{"formula": "an adatom of H on free-standing monolayer GaTe", "xc": "r2SCAN+rVV10 + spin-orbit coupling", "remark": "the same atoms are lower as another defect; such values missed their lab check", "donor level (0/+1) above Ev [eV]": 0.98, "donor level (0/+1) below Ec [eV]": 0.73, "(+1/0) charge transition level relative to the vacuum level [eV]": -4.43, "acceptor level (−1/0) above Ev [eV]": 1.40, "acceptor level (−1/0) below Ec [eV]": 0.31, "(0/-1) charge transition level relative to the vacuum level [eV]": -4.00}
{"formula": "tetragonal perovskite PbTiO₃", "case": "Mo replacing Pb", "xc": "HSE06", "remark": "less sure for a partly filled d or f shell; the host's gap is unsure", "transition level (+3/+4) above Ev [eV]": 0.85, "transition level (+3/+4) below Ec [eV]": 2.30, "triple donor level (+2/+3) above Ev [eV]": 1.51, "triple donor level (+2/+3) below Ec [eV]": 1.64}
{"formula": "zinc-blende GeSi", "sg": "F4̄3m", "case": "Mn replacing Si", "xc": "DD-RSH-CAM", "remark": "may be too deep; less sure for a partly filled d or f shell; a charge may not be stable; this method missed its lab check", "double acceptor level (−2/−1) above Ev [eV]": 0.81, "double acceptor level (−2/−1) below Ec [eV]": 0.20}
{"formula": "MgAl₂O₄ spinel", "case": "In replacing Mg", "xc": "DD-RSH-CAM", "remark": "the host's gap may be too wide; this method missed its lab check", "donor level (0/+1) above Ev [eV]": 7.37, "donor level (0/+1) below Ec [eV]": 1.86, "acceptor level (−1/0) above Ev [eV]": 7.92, "acceptor level (−1/0) below Ec [eV]": 1.31}
{"formula": "vanadium substitutional V_Hf in free-standing ML 1T-HfS₂", "xc": "rev-vdW-DF2", "remark": "such values missed their lab check", "transition level (0/+2) above Ev [eV]": -0.52, "transition level (0/+2) below Ec [eV]": 1.74, "(+2/0) charge transition level relative to the vacuum level [eV]": -7.04}
{"formula": "zinc-blende GaP", "case": "Cu replacing Ga, in its lowest form at each charge", "xc": "HSE06", "remark": "not checked against measurements", "double acceptor level (−2/−1) above Ev [eV]": 0.81, "∂(ε(-1/-2) − E_VBM)/∂P [meV/GPa]": 1, "d(EC − ET)/dp, -1/-2 level [meV/GPa]": -21}
{"formula": "freestanding monolayer 2H-MoTe₂ with OH at the Te site", "xc": "rev-vdW-DF2", "remark": "the same atoms are lower as another defect; such values missed their lab check", "donor level (0/+1) above Ev [eV]": 0.70, "donor level (0/+1) below Ec [eV]": 0.41, "(+1/0) charge transition level relative to the vacuum level [eV]": -4.38, "acceptor level (−1/0) above Ev [eV]": 1.22, "acceptor level (−1/0) below Ec [eV]": -0.11, "(0/-1) charge transition level relative to the vacuum level [eV]": -3.86}
{"formula": "nitrogen substituting for oxygen in amorphous InGaZnO₄ generated with a cooling rate of 270 K/ps", "case": "at an O site originally bonded to Ga at 1.83 Å, Ga at 1.99 Å, In at 2.21 Å, In at 2.45 Å", "xc": "r2SCAN", "remark": "a learned potential made the glass; not checked against measurements, and a related check on crystals missed; one site in one model; may include the glass's own relaxation", "transition level (−1/+1) above Ev [eV]": 0.28}
{"formula": "zinc-blende SiC", "case": "Mg replacing C", "xc": "G0W0@r2SCAN + r2SCAN relaxation energies", "remark": "not converged with the cell's size; not checked against measurements", "donor level (0/+1) above Ev [eV]": 2.00}
{"formula": "beta-Ga₂O₃", "case": "Ir replacing Ga, on the 4i site with 6 O neighbours at a mean 2.00 Å", "xc": "HSE06", "remark": "spin-orbit coupling matters here, and is left out; less sure for a partly filled d or f shell; the host's gap may be too narrow", "double donor level (+1/+2) above Ev [eV]": 1.06, "double donor level (+1/+2) below Ec [eV]": 3.16, "donor level (0/+1) above Ev [eV]": 2.31, "donor level (0/+1) below Ec [eV]": 1.91, "measured": "Ga2O3 (C2/m): defect level below the conduction band = 2.25 eV (single crystal, for Ir, deep donor, Ir3+/Ir4+, Ga(II) site, optical threshold, photoinduced IR absorption)"}
{"formula": "Si2ON2", "sg": "Cmc21", "case": "Cr on Si's site", "xc": "HSE06", "remark": "less sure for a partly filled d or f shell; a charge may not be stable; the carriers may be the host's own; the host's gap may be too narrow; this method missed its lab check", "transition level (−4/−2) above Ev [eV]": 6.39, "transition level (−4/−2) below Ec [eV]": 0.20}
{"formula": "HfZrO₄", "sg": "P2₁", "case": "W replacing Hf, an ordered alloy", "xc": "r2SCAN with HSE06 band edges", "remark": "spin-orbit coupling matters here, and is left out; less sure for a partly filled d or f shell; the host's gap may be too narrow", "double donor level (+1/+2) above Ev [eV]": 3.07, "double donor level (+1/+2) below Ec [eV]": 2.64, "donor level (0/+1) above Ev [eV]": 3.35, "donor level (0/+1) below Ec [eV]": 2.36}